DFT results

- N-substituted CdTe (F-43m, 1.56% N occupancy on the Te site, 2.3×10²⁰ cm⁻³), ordered neutral dopants, r2SCAN+rVV10 lattice parameters of the pristine host, spin-orbit coupling neglected: DFT-r2SCAN (remark: not checked against measurements) no. of itinerant holes per dopant atom 1
- bulk crystalline CuCl in F-43m, etch reaction CuCl(s) + 2 NMe3(g) → CuCl(NMe3)2(g): rev-vdW-DF2//r²SCAN+rVV10 (remark: only r2SCAN+rVV10 has a lab check's verdict) ΔE_overall per atom removed 0.02 eV
- interstitial Ir in amorphous AlN, total charge -1, EF halfway between the band edges, sample mean over cells with the metal at each cell's lowest-energy site: r²SCAN+rVV10 on r²SCAN geometries (remark: not checked against measurements; a learned potential made the glass) heat of solution relative to bulk Ir 2.35 eV, solution energy (atomic Ir reference) -5.23 eV
- beta-Ga2O3 in C2/m, S on O's site, on the O site with 3 Ga neighbours at a mean 1.91 Å, net spin 1 μB at charge +1 and 0 μB at charge 0: DFT-r2SCAN (remark: one charge is never the lowest (negative U); such barriers missed their lab check, and real ones can be far lower) classical electron capture barrier at charge +1 from the configuration coordinate diagram 0.82 eV